When Sr on Zr's site next to interstitial F in monoclinic ZrO2 (P21/c) (charge -3, atom: Sr with 7 O at 2.32 to 2.52 Å and 1 F at 2.49 Å, part of the defect) is calculated with HSE06 ΔSCF on r2SCAN geometries (remark: such values missed their lab check, which had only other elements), the Sr 3d XPS chemical shift vs. Sr on the Zr site (q = -2) is 0.14 eV.

We ran PBEsol ΔSCF on r2SCAN geometries on a defect pair of a Sr dopant on a Hf site and an Y dopant on a Zr site in ordered Hf₀.₅Zr₀.₅O₂ (Pc) (polar orthorhombic phase, Hf and Zr in alternate (001) planes, charge -1, atom: Sr with 8 O at 2.34 to 2.92 Å, part of the defect) (remark: such values missed their lab check, which had only other elements) and found that its Sr 3d XPS chemical shift vs. Sr on the Hf site (q = -2) is 1.15 eV.

We ran PBEsol ΔSCF on r2SCAN geometries on a Sc dopant on a Ti site in tetragonal TiSrO₃ (I4/mcm) (charge -1, atom: Sr with 12 O at 2.59 to 2.95 Å, 3.4 Å from the defect) (remark: such values missed their lab check, which had only other elements) and found that its Sr 3d core-level shift relative to the perfect crystal is 0.04 eV.